Computed values

- rhombohedral Cd2ZrTiO6 (space group R3, no. 146): PW91 calculated band gap 2.32 eV
- Sn5Si3 (space group P-43m): PET-OMAD-S (machine-learned potential) volume 28.8 Å³/atom